DFT results

symmetric tilt grain boundary in hcp Ru with tilt axis [1-210] and grain boundary plane (10-11) | r²SCAN (remark: this method missed its lab check) | interfacial energy of the grain boundary 0.591 J/m² | area-normalized excess volume 0.06 angstrom
the reaction AlHBr2* → AlHBr* + Br* on Al/Sc-terminated Al3Sc(111) | harmonic transition-state theory on optB88-vdW//rev-vdW-DF2 (remark: the same calculation in rev-vdW-DF2 missed its lab check on barriers; the saddle has no imaginary mode on a rigid slab; the saddle is mainly another motion than the bond's breaking) | log10(k_f/s⁻¹) at 200 °C 10.9 | log10(k_f/s⁻¹) at 300 °C 11.0 | log10(k_f/s⁻¹) at 400 °C 11.1 | log10 of the reverse reaction rate per site in s⁻¹ at unit coverages and 300 °C 9.2 | log10 of the reactive uptake coefficient per gas-surface collision at T = 300 °C 0.0
dissociation of SnH2(SiH3) into SnH(SiH3) and H in the gas phase | ωB97M-V//ωB97X-D3(BJ) (remark: not checked against measurements) | bond dissociation energy at 0 K 2.15 eV
wurtzite Al0.67Sc0.33N with Zn on 4.17% of the cation sites and Ti on 4.17% of the cation sites, stress-free, one quasi-random Al28Sc16Ti2Zn2N48 cell, uniform polarization reversal through the layered hexagonal structure | r²SCAN (remark: not checked against measurements) | energy difference between the reversed and initial states at fixed dopant positions 7.3 meV per formula unit | switched charge density along c divided by two (P_s) 109.3 μC cm⁻²
the aqueous cleavage of the Zr-O bond of ZrF3-OZr(OH)3 (a cluster model of ZrO2) by H3PO4, 3 further explicit waters, etchant at 1 mol/L, a path on which the metal first binds the new group | ωB97M-V/SMD//B3LYP-D4 (remark: this method missed its lab check; includes the metal's uptake of water; the metal may hold too few waters; forms with a further bridge, which can be much lower, were left out) | electronic energy of the third intermediate relative to the separated reactants (with the bond whole and a new group other than water on the metal) -231.8 kJ/mol | ΔE_elec of TS4 (Zr–O cleavage) vs. separated reactants -163.5 kJ mol⁻¹ | relative electronic energy of the product complex (separated reactants set to zero) -182.8 kJ mol⁻¹
near-interfacial V_O defect containing 2 added F atoms, a-SiO2 on a-InGaZnO4, d_int = 6.4 Å (in a-InGaZnO4, from interface #1) | HSE (remark: one site in one model) | net spin magnetic moment in charge state 0 0.00 Bohr magnetons
In-Ga-Zn oxide (amorphous, 10:1:1 metal atomic ratio), Ga atom (bonded to 4 O; 3.94 Å from the defect) at interstitial H (charge +1; as a hydroxyl; nearest metals In at 2.5 Å, In at 2.7 Å, Ga at 2.7 Å, In at 2.8 Å and In at 2.9 Å) | LAK on r2SCAN geometries (remark: such values missed their lab check; a learned potential made the glass; includes a lasting rearrangement of the glass) | ⁷¹Ga C_Q -11.6 MHz
reaction Ir(Me-amd)(CO)2* → Ir(Me-amd)(CO)* + CO* on Ir(111), Me-amd: N,N'-dimethylacetamidinate | rev-vdW-DF2 (remark: this method puts whole depositions too far uphill) | Δ_rE for separately adsorbed species -0.36 eV
MoOCl adsorbed on the Si-terminated (10-11) surface of hexagonal MoSi2 | rev-vdW-DF2 | adsorption zero-point energy difference, adsorbed minus free state 0.05 eV | Bader charge on the adsorbate (net) -1.32 e | adsorbate-induced work function change, one adsorbate per 1.07 nm² -0.18 eV | highest adsorbate normal-mode frequency (harmonic approximation) 606 cm⁻¹
hydrogenated amorphous silicon carbonitride (a-SiCN:H, 21 at.% H, Si46N32C26H28 cell), reaction Si-N + H2O → Si-OH + H-N of one molecule with one Si-N bond, average of 3 typical bonds | r2SCAN on r2SCAN+rVV10 geometries (remark: barely checked against measurements; the glass is a bond-switching model; this glass's gap and easiest reactions may be those of defects; probably about 0.2 eV too low, to judge by coupled cluster on molecules; many such bonds gave no path; at some sites the attacked bond doesn't fully break; at some sites a higher saddle may lie on the way; at some sites it includes the molecule's move from another atom, where it may react more easily) | transition-state energy above the molecule's lowest state beside the bond 1.81 eV
indium gallium zinc oxide (InGaZnO4) [P2/m, #10], complex of a substitutional W impurity at the In site and a Ga monovacancy, Ga and Zn ordered in rows, charge +1, spin 1/2, on the In site with 6 O at a mean 2.19 Å, about C1 symmetry, nucleus: Zn with 4 O at 1.94 to 2.00 Å, 1.97 Å from the atom with the most spin | r2SCAN on HSE06 geometries (remark: not fully relaxed; the isotropic part lacks core polarization) | isotropic hyperfine coupling constant of ⁶⁷Zn -18.9 MHz | axial hyperfine parameter b(⁶⁷Zn) (where A∥ = a + 2b) -2.83 MHz
Σ9 (114)[1-10] symmetric tilt grain boundary in fluorite CoSi2 | r²SCAN (remark: not checked against measurements; may include another fault beside the boundary; a lower structure may exist) | interfacial work of separation 3.30 J/m²
freestanding (210)-oriented film of rocksalt MgO (Fm-3m, 9 cation layers thick), without adsorbed species | LDA on r2SCAN+rVV10 geometries (remark: not checked against measurements) | surface energy γ (mean of both faces) 1.94 J/m² | energy relative to the bulk rock salt (Fm-3m) phase 526.5 meV per cation | absolute vacuum-level difference between the two surfaces 0.00 eV
Ge [Fd-3m], under a constant hydrostatic pressure of 4 GPa, in tension along [111], other stresses relaxed, stress and strain counted from the hydrostatic state | r²SCAN | H(ε = 1%) − H(ε = 0) in tension 1.2 meV per atom | H(ε = 2.5%) − H(ε = 0) in tension 7.1 meV per atom | H(ε = 5%) − H(ε = 0) in tension 27.7 meV per atom | H(ε = 7.5%) − H(ε = 0) in tension 60.0 meV per atom | H(ε = 10%) − H(ε = 0) in tension 102.2 meV per atom | H(ε = 12.5%) − H(ε = 0) in tension 152.2 meV per atom
initially bare TiN(100) after substitution of 5.6 N per nm², each by 3 Cl, reaction N(surface) + 3 HCl(g) → 3 Cl(surface) + NH3(g), cell area 0.71 nm² | RPBE//r2SCAN+rVV10 (remark: not checked against measurements; a rebuilt layer, which a real surface needn't reach) | mean energy of reaction for building up this coverage from zero -1.08 eV | mean energy of reaction for raising the coverage from 2.8 per nm² to this value -0.23 eV
4H-SiC [P63mc], Mo on Si's site, in its lowest form at each charge | r²SCAN (remark: its two charges lie on unlike sites or axes; not checked against measurements) | E(+2/+1) - E_VBM 0.27 eV | pressure derivative of the (+2/+1) level position above the valence-band maximum 4 meV/GPa | shift per unit pressure of the (+2/+1) trap depth measured from the conduction band edge, E_C − E_T -2 meV/GPa